Calculated properties

HfZr5AlSb2 in Amm2
functional: r2SCAN meta-GGA
calculated energy gap: 0.0 eV

Ag1 S1 Se2 Ta1 in Cmc2_1, #36
functional: HSE06 hybrid DFT
calculated energy gap: 0.6 eV